Ga₂Zr₈BC [#89]
functional: HSE06 hybrid DFT
remark: doubtful: it includes the strain energy of another functional's geometry
energy of mixing from Zr4GaB and Zr4GaC in the P4/mcc structure: 4.816 meV/atom